First-principles data

| Formula | Space group | Case | Theory | Remark | Result |
|---|---|---|---|---|---|
| SiH3Br* → SiH3* + Br* on the Si-terminated Mo5Si3(110) surface | - | - | harmonic transition-state theory on rev-vdW-DF2 | this method missed its lab check on barriers; the barrier may be too low, as DFT didn't follow the whole path; it probably has a faster way to split | log₁₀ of the forward rate constant kf (s⁻¹) at 200 °C 6.8; log₁₀ of the forward rate constant kf (s⁻¹) at 300 °C 7.8; log₁₀ of the forward rate constant kf (s⁻¹) at 400 °C 8.5; log10(k_rev/s⁻¹) at 300 °C, per site at unit coverages -0.9; base-10 logarithm of the reactive sticking coefficient at 300 °C 0.0 |
| aqueous [Cu(H2PO4)2(H2O)4] | - | octahedral, doublet, ligand bound by 2 phosphoryl O, protonated at phosphoryl O ×4; ligand, in any protonation state: phosphate | ωB97M-V/SMD//B3LYP-D4 with no outer waters | - | HOMO energy -10.655 eV; LUMO level (possibly a diffuse orbital) -0.673 eV; Gibbs energy of solvation in a continuum solvent -169.5 kJ/mol; dipole moment 11.18 D |
| diamond cubic Si | Fd-3m | interstitial N, net spin 0 μB at charge +1 and 1 μB at charge 0 | DD-r2SCAN | - | configuration-coordinate difference ΔQ between the q = +1 and q = 0 equilibrium geometries 1.84 amu^½ Å; maximum ionic displacement between the +1 and 0 charge states 0.32 Å |
| bare TiO2 anatase (101) | - | etch step *OH + *OH → *O + H2O(g) (H2O forming from OH and a neighbouring OH; once the site has reacted with 2 HF), 1.16 nm² cell | transition-state theory on r2SCAN+rVV10 | not checked against measurements; the initial surface may have a lower form; the products lie above the transition state | log10[k(25 °C)/s⁻¹] for crossing the barrier 2.6; log10[k(250 °C)/s⁻¹] for crossing the barrier 6.6; log10[k(600 °C)/s⁻¹] for crossing the barrier 8.8 |
| isolated neutral H–Te diatomic system | - | lowest electronic state found, relative to the separate atoms | scalar-relativistic ωB97M-V | not checked against measurements | V(r = 1.2 Å) 0.794 eV; V(r = 1.3 Å) -1.055 eV; V(r = 1.4 Å) -2.134 eV |
| a-In–Ga–Zn–O with cation ratio In:Ga:Zn = 1:2:1 | - | O atom (of a hydroxyl; neighbours Ga at 2.05 Å (which has 5 O), In at 2.15 Å (3 O); H at 0.969 Å; 0.97 Å from the defect) at interstitial H (charge -1; as a hydroxyl; nearest metals Ga at 2.4 Å, In at 2.5 Å, Ga at 3.0 Å, In at 3.3 Å and Ga at 3.3 Å) | HSE06 ΔSCF on r2SCAN geometries | a learned potential made the glass; metals trap two of the electrons, and in HSE06 such forms are almost never as stable as charge +1; includes a lasting rearrangement of the glass; without the cell's charged background, about 0.2 eV higher per unit of positive charge | O 1s binding energy relative to the average for oxygen in the defect-free film 1.06 eV |
| rearranged form of bare β-Ga2O3(010), after adsorbing 7.3 H per nm² | - | reaction H(g) → H(surface), 1.37 nm² cell | HSE06//r2SCAN+rVV10 | not checked against measurements; a rebuilt layer, which a real surface needn't reach | mean differential reaction energy over the range from zero to this coverage -2.85 eV |
| AlV2C | P63/mmc, hexagonal | H interstitial (H_i), another low site, H next to 3 Al and 2 V, 1.67 Å from the nearest ideal Al site | r2SCAN+rVV10 on rescaled r2SCAN geometries | not checked against measurements | relative energy (above r2SCAN's most stable site, which has H next to 3 V and 3 Al and 1 C; without zero-point energy) 0.25 eV |
| interstitial H in a stack of orthorhombic Hf0.5Zr0.5O2 between TiN(111) electrodes with 5.6 more O per nm² | - | 2.5 Å from the electrode's outer plane at interface 1, 6.3×10¹³ per cm² | LAK | one site in one model; the oxide holds a little charge at the Fermi level; only its sign was checked against measurements | shift in electron barrier height (positive if the EWF increases) 0.14 eV |
| gaseous Zn(OMe)⁻ | - | singlet, anion of: methoxozinc | ωB97X-D3(BJ) | - | distance between the zinc and oxygen atoms 1.993 Å |
| amorphous Si3N4 with surface densities of 4.3 NH2 and 4.3 NH per nm² | - | reaction C5H7O2* + H* → Hacac at a full inhibitor layer of acetylacetone (enol) (bound by Hacac + NH2* → C5H7O2* + NH3; 3.4 per nm²), 1.16 nm² cell | optB88-vdW//r2SCAN+rVV10 | r2SCAN+rVV10 missed its lab check on layers' densities and losses; a higher saddle may lie on the way; from a constrained structure, not a true saddle; its edge-sharing tetrahedra may be unusually reactive; one patch of a glass that a learned potential made; the slab has a lower form | energy barrier to reaction 3.76 eV |
| gaseous IrHF | - | name: fluorohydridoiridium | ωB97M-V//ωB97X-D3(BJ) | a ground state's spin is unsure | change in cation energy upon geometry optimization from the neutral structure -0.18 eV |